compound & space group & system & method & remark & substitution energy E$_{sub}$ [eV] \\
\hline
monoclinic HfSe$_{3}$ (hafnium triselenide) & P2$_{1}$/m & cobalt replacing selenium (site 1 of 3), 1 out of 24 & PET-OMat-S (machine-learned potential) & doubtful: it includes the strain energy of another functional's geometry & 1.48 \\
t-lanthanum niobate & - & gallium replacing niobium, 1 out of 8 & HSE06 hybrid DFT & doubtful: the run may have ended in a false, metastable or unconverged electronic or spin state & 9.12 \\
rhombohedral Pt$_{3}$GaO$_{8}$ & R$\bar{3}$m & germanium replacing gallium, 1 out of 4 & PET-OMat-S (machine-learned potential) & doubtful: it includes the strain energy of another functional's geometry & -0.95 \\
cubic ScCu$_{4}$Al & F$\bar{4}$3m & zinc replacing aluminum, 1 out of 4 & DFT-LDA & doubtful: it includes the strain energy of another functional's geometry & 0.49 \\
breyite (CaSiO3) & P-1 & Sb substituting for Si (site 1 of 3), 1 in 6 & HSE06 hybrid DFT & - & 7.05 \\
B2 YbZn & Pm$\bar{3}$m & gold replacing zinc, 1 out of 16 & DFT (PBEsol) & - & -1.06 \\
monoclinic CaMoSiO$_{5}$ & C2/c & bismuth replacing silicon, 1 out of 4 & SCAN+rVV10 & doubtful: it includes the strain energy of another functional's geometry & 7.45 \\
cubic Li$_{3}$SrNb$_{4}$O$_{12}$ & Im$\bar{3}$ & phosphorus replacing oxygen, 1 out of 24 & r2SCAN+D3(BJ)-ATM & - & 6.40 \\
orthorhombic Sr$_{2}$Au$_{3}$Zn$_{4}$Al & C222 & gallium replacing gold (5-fold site), 1 out of 9 & r2SCAN meta-GGA & doubtful: the cells may differ in a second way, such as a distortion that only some of them made, so their differences needn't come from the stated change & 0.52 \\
rhombohedral PtPdGe$_{4}$ & R$\bar{3}$m & gold replacing platinum, 1 out of 4 & DFT (PBEsol) & - & 1.21 \\
orthorhombic Y$_{3}$InS & Cmcm & phosphorus replacing sulfur, 1 out of 6 & DFT (PBEsol) & - & 1.09 \\
Ti3VFe4 & P4/mmm & Mn substituting for Fe (8-fold site), 1 in 16 & DFT (PBEsol) & - & 0.02 \\